DFT results

At the r²SCAN+rVV10 level, Si9Sb (No. 119) shows a hyperbolic bandwidth of 0.00 eV, a CIE 1976 a,b chroma of 14, a perceptual lightness L* of 67, an a* of -4, a b* value of -14 and a minimum ħω_p over polarizations of 2.25 eV.
According to r²SCAN+rVV10, BiAgNa2Br6 (No. 146) has an εs of 10.4.